r²SCAN gives a (001)-oriented Ti3VC3 surface [#63] (terminated by Ti3VC3 over Ti3VC3) an atom-projected moment m of the V atoms closest to the surface of 0.65 μ_B.
r²SCAN+U+rVV10 predicts that the (001) surface of MnMo2F12 [P-1] (ending in F over F and F) has an atom-projected moment m of the Mo atoms closest to the surface of 0.50 μ_B and an atom-projected moment m of the Mn atoms closest to the surface of 4.22 μ_B.
r²SCAN predicts that a (01-12)-oriented Ca3IrO6 surface [#148] (terminated by CaO2 over Ca) has an atom-projected moment m of the Ir atoms closest to the surface of 1.10 μ_B.
r²SCAN gives a (001)-oriented Li2Cu2TeO6 surface [#12] (terminated by a half layer of Li over 2 O, pattern: 1 of 2 that end so) an atom-projected moment m of the Cu atoms closest to the surface of 0.65 μ_B.
r²SCAN gives a (01-2)-oriented ZnVO3 surface [#2] (terminated by 2 O over ZnV, 2 O and VO2) an atom-projected moment m of the V atoms closest to the surface of 0.75 μ_B.
r²SCAN+U+rVV10 predicts that a (101) slab of beta-K2SO4-type rubidium tetrachlorocobaltate(II) (terminated by 2 Cl over Rb) has an atom-projected moment m of the Co atoms closest to the surface of 2.56 μ_B.
r²SCAN+rVV10 predicts that the (010) surface of VSe5 [Cmcm] (ending in 2 Se over Se) has an atom-projected moment m of the V atoms closest to the surface of 1.23 μ_B.
r²SCAN gives a (11-20)-oriented MgMn3Ru3As4 surface [#187] (terminated by As over MnRu) an atom-projected moment m of the Mn atoms closest to the surface of 3.60 μ_B.
r²SCAN gives a (100)-oriented Co2Pt surface [#12] (terminated by a half layer of Co over CoPt) an atom-projected moment m of the Co atoms closest to the surface of 2.11 μ_B and an atom-projected moment m of the Pt atoms closest to the surface of 0.36 μ_B.
r²SCAN+U predicts that a (10-11)-oriented Sc3VO6 surface [#148] (terminated by a half layer of V over O) has an atom-projected moment m of the V atoms closest to the surface of 1.19 μ_B.
r²SCAN predicts that a (01-12)-oriented NiCu surface [#166] (terminated by 0.5 Cu (out of NiCu) over NiCu0.5 (out of NiCu) and NiCu) has an atom-projected moment m of the Ni atoms closest to the surface of 0.82 μ_B.
r²SCAN gives the (100) surface of ZrCrP [Pnma] (ending in Zr over Cr) an atom-projected moment m of the Cr atoms closest to the surface of 3.34 μ_B.
r²SCAN gives a (001)-oriented Mn3As surface [#63] (terminated by Mn3As over Mn3As) an atom-projected moment m of the Mn atoms closest to the surface of 4.08 μ_B.
r²SCAN gives a (110)-oriented MnPt8 surface [#139] (terminated by 3 Pt over MnPt2) an atom-projected moment m of the Mn atoms closest to the surface of 4.02 μ_B.
r²SCAN predicts that a (110)-oriented CrB-type YCo surface (terminated by Y over Co) has an atom-projected moment m of the Co atoms closest to the surface of 1.59 μ_B.
r²SCAN+U gives the (001) surface of TmFeO3 [Pnma] (ending in O over 2 O and Tm) (remark: 4f moments left out) an atom-projected moment m of the Fe atoms closest to the surface of 3.78 μ_B.
r²SCAN+U predicts that a (010)-oriented CaNiSi2O6 surface [#15] (terminated by a half layer of O over Ca) has an atom-projected moment m of the Ni atoms closest to the surface of 1.64 μ_B.
r²SCAN gives a (10-10)-oriented Sc6MnSb2 surface [#189] (terminated by Sc over Sb) an atom-projected moment m of the Sc atoms closest to the surface of 0.18 μ_B and an atom-projected moment m of the Mn atoms closest to the surface of 3.33 μ_B.
r²SCAN+U predicts that a (010)-oriented NiAu2F8 surface [#14] (terminated by F over AuF2 (out of AuF3), F (out of AuF3) and Ni) has an atom-projected moment m of the Ni atoms closest to the surface of 1.72 μ_B.
r²SCAN predicts that the (110) surface of Ti2In5 [P4/mbm] (ending in 2 In (out of TiIn2) over Ti (out of TiIn2) and 2 In) has an atom-projected moment m of the Ti atoms closest to the surface of 1.03 μ_B.
r²SCAN+rVV10 gives a (100)-oriented Rb2PuO2Cl4 surface [#12] (terminated by Rb over O) an atom-projected moment m of the Pu atoms closest to the surface of 1.62 μ_B.
r²SCAN gives a (001)-oriented LaMnCuGe2 surface [#119] (terminated by a half layer of La over Ge) an atom-projected moment m of the Mn atoms closest to the surface of 3.73 μ_B.
r²SCAN+U gives the (001) surface of YCrO4 [I41/a] (ending in 2 O over YCr) an atom-projected moment m of the Cr atoms closest to the surface of 0.79 μ_B.
r²SCAN+rVV10 gives a (100)-oriented CsCl-type ThBi surface (terminated by a half layer of Bi over Th) an atom-projected moment m of the Th atoms closest to the surface of 0.38 μ_B.
r²SCAN predicts that the (010) surface of Fe3Ir8 [C2/m] (ending in Fe3Ir8 over Fe3Ir8) has an atom-projected moment m of the Fe atoms closest to the surface of 3.34 μ_B.
r²SCAN+U predicts that a (11-20)-oriented NiInGaF6 surface [#149] (terminated by F over F and F) has an atom-projected moment m of the Ni atoms closest to the surface of 1.70 μ_B.
r²SCAN gives the (10-14) surface of Sr2RhRuO6 [R-3] (ending in 2 O over Sr2RhRuO2) an atom-projected moment m of the Ru atoms closest to the surface of 1.26 μ_B.
r²SCAN predicts that a (010)-oriented Fe5B6 surface [#65] (terminated by a half layer of Fe over B) has an atom-projected moment m of the Fe atoms closest to the surface of 2.19 μ_B.
r²SCAN gives the (100) surface of NpP [Fm-3m] (ending in NpP over NpP) an atom-projected moment m of the Np atoms closest to the surface of 3.58 μ_B.
r²SCAN+U predicts that the (01-12) surface of CrMoF6 [R-3] (ending in F over 2 F) has an atom-projected moment m of the Cr atoms closest to the surface of 2.27 μ_B and an atom-projected moment m of the Mo atoms closest to the surface of 1.66 μ_B.
r²SCAN gives a (101) slab of BaMn2As2 (barium manganese arsenide) [#139] (terminated by As over Mn) an atom-projected moment m of the Mn atoms closest to the surface of 4.02 μ_B.
r²SCAN gives a (10-10)-oriented MnBe2 surface [#194] (terminated by a half layer of Be over 2 Be and Mn2Be) an atom-projected moment m of the Mn atoms closest to the surface of 3.46 μ_B.